DFT results

1. orthorhombic BaPd5Sn3 (Cmcm): r²SCAN resistivity at 300 K 46.3 μΩ cm
2. monoclinic HfN5Zr5 (C2/m): r²SCAN resistivity at 300 K 39.1 μΩ cm
3. tetragonal InS4Sc8 (I4/m): r²SCAN resistivity at 300 K 53.8 μΩ cm
4. hexagonal La3RbSe4 (P63/mmc): r²SCAN resistivity at 300 K 77.5 μΩ cm
5. Y3InN2 (P63/mmc): PBEsol resistivity at 300 K 27.1 μΩ cm
6. fcc palladium: PBEsol resistivity at 300 K 8.0 μΩ cm [experiment: resistivity 10.8 μΩ cm (293 K)]
7. YThN2 (P4/mmm): PBEsol resistivity at 300 K 12.1 μΩ cm
8. cubic InNi2Sc (Fm-3m): r²SCAN resistivity at 300 K 14.4 μΩ cm